## (213̄2) twin boundary in hcp Zr
r2SCAN results
remark: not checked against measurements; r2SCAN puts another bulk phase lower
interfacial work of separation: 2.99 J/m^2